DFT results

Task: estimate the r²SCAN result for an In atom (bonded to 4 O at 2.02 to 2.09 Å) in low-density a-InGaZnO4 (ρ = 4.75 g/cm³) (melt-quench model no. 8, without defects) (remark: such values missed their lab check, which had only other elements; a learned potential made the glass).
Answer: indium-115 quadrupolar coupling C_Q -218 MHz and η (EFG) 0.65